DFT results

[GGA-PBEsol] Sr3CaZn2 in P4/mmm, (110) surface, 8.2 Å film: surface energy = 0.55 J/m2